An O atom (bonded to 2 In and 1 Ga; 2.61 Å from the defect) at interstitial H (charge -1; as H on metal; nearest metals Ga at 1.6 Å, In at 2.1 Å, In at 2.7 Å, Zn at 3.3 Å and In at 3.4 Å) in amorphous InGaZnO$_4$ was studied in LAK on r2SCAN geometries (remark: such values missed their lab check; a learned potential made the glass; usually not the lowest form at this charge), where its ¹⁷O QCC (C_Q) equals 3.75 MHz.